PBEsol ΔSCF on r²SCAN+rVV10 geometries gives an F atom (bonded to Si; one of 2 alike) of intact adsorbed SiF2 on Ru(0001), with a quarter layer of O in hcp hollows (2×2) (coverage 0.99 per nm²) (remark: not checked against measurements; a bond of the surface opens) a F 1s BE shift (after adding the work function of the surface without adsorbates, reference: F attached to Si in SiF2 vapor) of -2.82 eV. r²SCAN+rVV10 gives layered hexagonal (held flat) GaN with Sr on 4.17% of the cation sites and Ge on 4.17% of the cation sites (stress-free, one quasi-random Ga44Sr2Ge2N48 cell) a cell volume per cation of 22.76 Å3 and an axial ratio c/a of 1.409. HSE06 hybrid DFT predicts that one F atom replacing one O atom in amorphous Ga-Zn oxide (Ga:Zn atomic ratio 5:1) (average over 6 substitutional sites, each replaced O with 3 neighbouring Ga atoms) (remark: a learned potential made the glass; not checked against measurements; the sites that gave a value needn't be typical) has an energy change on filling the oxygen vacancy from ½F2 (charge 0 before and +1 after, Fermi level at the conduction band edge, negative if favourable) of -3.66 eV and an energy change on filling the oxygen vacancy from ½F2 (charge +2 before and +1 after, Fermi level at the conduction band edge, negative if favourable) of -5.15 eV. TASK predicts that a vacant O site near the interface of the HfO2/SiO2 stack on the (110) face of Si (in amorphous SiO2, 0.2 Å from interface 1 with the upper Si(110) face, site coordinated by 2 Si) (remark: one site in one model; the same calculation in HSE06 missed its lab check) has a U_eff = E(q+1) + E(q−1) − 2E(q) at q = 0 of 6.01 eV. RPBE on rescaled r²SCAN geometries predicts that a freestanding (0001) thin film (t = 2.32 nm) of Ti in P63/mmc, No. 194 (10-layer slab) (remark: not checked against measurements) has a formation energy per atom relative to the parent bulk crystal at 0 K of 0.171 eV atom⁻¹ and an effective surface energy γ_eff at 0 K (excess energy per nominal area) of 1.79 J/m^2. ωB97M-V with measured sublimation enthalpies and rev-vdW-DF2's formation energy of the solid predicts that the reaction 1/2 [ScBr3]2(g) + 7/2 Si2Cl6(g) → ScSi(s) + 3 SiBrCl3(g) + 3 SiCl4(g) (remark: this method missed its lab check) has a reaction enthalpy ΔH at T = 298 K of 0.52 eV. RPBE on rescaled r²SCAN geometries gives F trapped at a vacancy in Os in P63/mmc (vacancies in equilibrium, under 1 bar each of HF and H2, if no compound forms) (remark: not checked against measurements) a log₁₀ solubility of F (F/host atomic ratio) at 100 °C of -84.4, a log₁₀ solubility of F (F/host atomic ratio) at 400 °C of -48.7 and a log₁₀ solubility of F (F/host atomic ratio) at 800 °C of -32.0. r²SCAN ΔSCF predicts that a Hf atom (bonded to 6 O at 2.00 to 2.34 Å and 1 Cl at 2.62 Å; bonded to the added Cl; 2.9 Å into the orthorhombic Hf0.5Zr0.5O2 from the electrode's outer plane that the polarization points towards) at interstitial Cl (1.5 Å into the orthorhombic Hf0.5Zr0.5O2 from the electrode's outer plane that the polarization points towards) in a stack of TiN(111)/orthorhombic Hf0.5Zr0.5O2/TiN(111) stack with 5.6 additional O atoms per nm² (remark: atoms' shifts narrowly missed their lab check; one small model of the interface; the oxide has a head-to-head domain wall; includes a wider rearrangement of the stack; atoms move off their sites; without the defect, a final state screened by an electron from the metal, up to 1 eV under the poorly screened one; a final state screened by an electron from the metal, up to 1 eV under the poorly screened one; the frozen core made Hf's shifts 21% too large in test molecules) has a defect-induced shift in the Hf 4f binding energy of the same atom of -0.06 eV.